Within PBEsol, Si: the Si(001) surface with 2 Ge, 1 Sb and 1 Si added, structure 24cbec is found to have an energy referenced to the starting point of -1.70 eV.

Within r²SCAN, HfO2: monoclinic HfO2 with 1 C, 1 N and 1 H added, and 1 O removed, structure bf05fa is found to have an energy referenced to the starting point of -7.75 eV.